Computed values

We ran DFT (r2SCAN) on triclinic ordered Hf0.25Zr0.75O2 [P-1, triclinic] (T = 300 K) and found that its lattice contribution to the thermal conductivity is 8.5 W/mK, its monoisotopic lattice thermal conductivity is 8.5 W/mK, its lattice contribution to the thermal conductivity with 100 nm grains is 5.8 W/mK, its lattice thermal diffusivity αL is 3.2 mm²/s, its CV is 2.67 MJ/(m³ K) and its anharmonic linewidth/frequency (heat-capacity-weighted, %) is 1.6.
We ran r2SCAN+rVV10 on InSbS [Cm] (at 300 K) and found that its lattice thermal conductivity (κl) along [100] is 3.5 W/mK, its lattice thermal conductivity κl in the b direction is 6.8 W/mK and its κL along c is 2.1 W/mK.